Calculated properties

## orthorhombic actinium aluminum phosphide (Ac2AlP3) (Pnma)
r²SCAN results
volume: 25.8 Å³ per atom

## triclinic Bi8Ge6O23(O2) (P1)
HSE06 results
volume: 15.7 Å³ per atom

## Ba2CaLaRu2Ta2O12 (P42/nnm)
r²SCAN results
volume: 12.9 Å³ per atom

## trigonal indium aluminum oxide (In2Al4O9) (P-3c1)
r²SCAN results
volume: 9.8 Å³ per atom

## hexagonal CsMo20Sb8P16 (P-6m2)
GGA-PBEsol results
volume: 18.8 Å³ per atom

## cubic thallium indium chloride (TlInCl2) (P213)
r²SCAN results
volume: 28.7 Å³ per atom

## rhombohedral zirconium cadmium tin boride (Zr5Cd4SnB8) (R3m)
GGA-PBEsol results
volume: 13.9 Å³ per atom

## trigonal CaNi5Pt42 intermetallic (P-3m1)
r²SCAN results
volume: 15.1 Å³ per atom